First-principles data

Ca4S3O (Pm-3m) was studied in revPBE+D3(BJ) (remark: doubtful: the cell and its end members may not have kept one structure), where its CaO–CaS mixing energy (Fm-3m endmembers as reference) equals 177.0 meV/atom.